Calculated properties

Q: What does r²SCAN give for Na2AgRhCl6 (space group No. 225)?
A: The calculated lowest direct bandgap is 1.051 eV.

Task: estimate the PET-MAD-S 1.6 (machine-learned potential) result for Pd4Zn3Ag2 (space group No. 71).
Answer: arithmetic mean of the Voigt and Reuss shear moduli 40.02 GPa, Young's modulus E in the Hill approximation 107.8 GPa, polycrystalline Poisson's ratio ν (Hill average) 0.347, longitudinal acoustic velocity (polycrystalline average) 4.056 km s⁻¹, polycrystalline transverse sound velocity 1.961 km s⁻¹ and Debye characteristic temperature from elastic data 267.0 K

Q: What does r2SCAN+D3(BJ) give for HI3 (space group No. 11)?
A: The direction-averaged hole mass mh (harmonic mean) is 1.391 m₀ and the median energy of optical excitations is 4.968 eV.

Q: What does MACE-MPA-0 (machine-learned potential) give for Na2IrBr5 (space group No. 123)?
A: The heat of formation is -0.92 eV atom⁻¹.

Task: estimate the r2SCAN-L result for Hf2CN (space group P4/nmm).
Answer: calculated band-gap energy 0.00 eV

Q: What does r²SCAN give for Y6GeTe3Se2 (space group No. 12)?
A: The Debye characteristic temperature from elastic data is 292.7 K.

Task: estimate the HSE result for YCo2As2 (space group No. 139).
Answer: total magnetic moment per atom 0.37 μB per atom

Q: What does r²SCAN give for VFe5S8 (space group No. 6) ((001) plane strained biaxially by -2.4%)?
A: The unit-cell parameter a is 8.505 angstrom, the b is 3.141 angstrom, the lattice parameter c is 8.856 angstrom, the mass per unit volume is 4.608 g/cc, the average nearest-neighbour interatomic distance is 2.190 angstrom and the min. S–1NN distance is 2.122 angstrom.

Q: What does r2SCAN+SOC give for Hf4B2GeZn (space group No. 187)?
A: The cell volume per atom is 17.1 Å³/atom.

Q: What does rSCAN give for Sc2Rh4CdAl (space group No. 123) (at the lattice parameters of Sc2Rh4TlAl)?
A: The DOS within ~0.2 eV of EF is 0.311 states/eV per atom.

Task: estimate the GGA-PBEsol result for Nb2P3 (space group No. 12).
Answer: DOS within ~0.2 eV of EF 0.439 states/eV per atom

Task: estimate the r²SCAN result for Ru2Ir2Co (space group No. 160).
Answer: total magnetic moment per atom 0.45 μB per atom